When CaPd2AgZn2 (space group #164) is calculated with r2SCAN+rVV10, the electronic DOS in a window of about ±0.2 eV centered on the Fermi energy is 0.374 states/eV per atom.

We ran PBEsol on Mg4ZnGa (space group P4/mmm) (remark: doubtful) and found that its electronic DOS in a window of about ±0.2 eV centered on the Fermi energy is 0.335 states/eV per atom.

As measured, unstrained VPt3 (phase not stated) has an ordered moment of 1 μB (for V, 1.7 K, atomically ordered). When D022 VPt3 (space group I4/mmm) (+1.5% uniaxial strain along [110], other dimensions held) is calculated with r2SCAN+D3(BJ), the electronic DOS in a window of about ±0.2 eV centered on the Fermi energy is 0.766 states/eV per atom, the average Fermi velocity is 3.930 10⁵ m/s, the spin polarization ratio near the Fermi energy is 43.58 %, the highest spin magnetic moment among all atomic sites is 1.329 μ_B, the energy difference ΔE with respect to the unstrained lattice is 4.792 meV/atom and the uniaxial stress σ (positive in tension) is 6.719 GPa.

When TiTa2N (space group P4/nmm) (on the lattice of TiV2N) is calculated with SCAN, the electronic DOS in a window of about ±0.2 eV centered on the Fermi energy is 0.489 states/eV per atom.

When Ti4FeNi (space group P4/mmm) is calculated with r2SCAN, the electronic DOS in a window of about ±0.2 eV centered on the Fermi energy is 0.831 states/eV per atom.

When WMoPt2 (space group P4/mmm) is calculated with AM05, the electronic DOS in a window of about ±0.2 eV centered on the Fermi energy is 0.823 states/eV per atom and the average Fermi velocity is 3.182 10⁵ m/s.

We ran PBEsol on CaLaPtCu (space group #38) and found that its electronic DOS in a window of about ±0.2 eV centered on the Fermi energy is 0.695 states/eV per atom, its average Fermi velocity is 3.779 10⁵ m/s, its polycrystalline shear modulus in the Voigt-Reuss-Hill approximation is 24.59 GPa, its Hill-averaged Young's modulus is 65.31 GPa, its Poisson's ratio from the Hill-averaged bulk and shear moduli is 0.328 and its longitudinal wave speed cL in a polycrystal is 3.519 km s⁻¹.

We ran r2SCAN on WInO4 (space group #65) (+3% biaxial strain in the (001) plane) and found that its electronic DOS in a window of about ±0.2 eV centered on the Fermi energy is 0.173 states/eV per atom, its energy difference ΔE with respect to the unstrained lattice is 20.74 meV/atom and its direction-averaged in-plane stress σip (positive for tension) is 9.159 GPa.

We ran LDA on ordered Hf0.5Zr0.5In0.5Al0.5 (space group #99) (on the lattice of HfTiInAl) and found that its electronic DOS in a window of about ±0.2 eV centered on the Fermi energy is 0.693 states/eV per atom and its average Fermi velocity is 4.141 10⁵ m/s.

We ran r2SCAN on NbIr (space group #65) and found that its electronic DOS in a window of about ±0.2 eV centered on the Fermi energy is 0.760 states/eV per atom and its average Fermi velocity is 4.413 10⁵ m/s.

We ran vdW-DF-cx on W2IrRh (space group #139) and found that its electronic DOS in a window of about ±0.2 eV centered on the Fermi energy is 0.451 states/eV per atom and its average Fermi velocity is 7.326 10⁵ m/s.

When Ti3Zn2Al (space group #123) is calculated with LAK, the electronic DOS in a window of about ±0.2 eV centered on the Fermi energy is 0.957 states/eV per atom.

When TaRu3 (space group I4/mmm) is calculated with SCAN+rVV10, the electronic DOS in a window of about ±0.2 eV centered on the Fermi energy is 0.949 states/eV per atom and the average Fermi velocity is 4.786 10⁵ m/s.

When CoInSi (space group #11) (+2% biaxial strain in the (010) plane) is calculated with vdW-DF3-opt2, the electronic DOS in a window of about ±0.2 eV centered on the Fermi energy is 0.536 states/eV per atom.

We ran TM on Rh3Ni (space group #187) (remark: not the ground state; doubtful) and found that its electronic DOS in a window of about ±0.2 eV centered on the Fermi energy is 1.847 states/eV per atom and its average Fermi velocity is 2.756 10⁵ m/s.

We ran HSE06 on ordered CuS0.5Te0.5 (space group #115) (+2.4% biaxial strain in the (100) plane) and found that its electronic DOS in a window of about ±0.2 eV centered on the Fermi energy is 0.491 states/eV per atom and its average Fermi velocity is 5.537 10⁵ m/s.

We ran TPSS on MnP-type zirconium monotelluride and found that its electronic DOS in a window of about ±0.2 eV centered on the Fermi energy is 0.426 states/eV per atom.

We ran PBEsol on TiRu2RhAl2 (space group #65) (+2.4% uniaxial strain along [010], other dimensions held) and found that its electronic DOS in a window of about ±0.2 eV centered on the Fermi energy is 0.422 states/eV per atom, its energy difference ΔE with respect to the unstrained lattice is 8.680 meV/atom and its uniaxial stress σ (positive in tension) is 8.356 GPa.

When ScTiMn4 (space group #216) (-3% biaxial strain in the (111) plane) is calculated with r2SCAN (remark: doubtful), the electronic DOS in a window of about ±0.2 eV centered on the Fermi energy is 0.755 states/eV per atom, the spin polarization ratio near the Fermi energy is 37.61 %, the highest spin magnetic moment among all atomic sites is 2.782 μ_B, the energy difference ΔE with respect to the unstrained lattice is 6.051 meV/atom and the direction-averaged in-plane stress σip (positive for tension) is -4.215 GPa.

When Mn2FeAl3 (space group #123) (+6.75% shear strain between [001] and [110]) is calculated with optB86b-vdW, the electronic DOS in a window of about ±0.2 eV centered on the Fermi energy is 0.725 states/eV per atom, the spin polarization ratio near the Fermi energy is -44.38 % and the highest spin magnetic moment among all atomic sites is 1.999 μ_B.

When YZrIn2 (space group Fm-3m) is calculated with HISS, the electronic DOS in a window of about ±0.2 eV centered on the Fermi energy is 0.949 states/eV per atom and the average Fermi velocity is 3.707 10⁵ m/s.

When iron diantimonide (FeSb2) (space group #140) is calculated with PBEsol+SOC, the electronic DOS in a window of about ±0.2 eV centered on the Fermi energy is 0.835 states/eV per atom, the highest spin magnetic moment among all atomic sites is 2.376 μ_B and the largest magnitude of the atomic orbital moment μL is 0.107 μ_B.

When YNiCuZn (space group R3m) is calculated with r2SCAN+SOC, the electronic DOS in a window of about ±0.2 eV centered on the Fermi energy is 0.545 states/eV per atom.

When V5Pt (space group Cmmm) is calculated with MVS, the electronic DOS in a window of about ±0.2 eV centered on the Fermi energy is 0.639 states/eV per atom.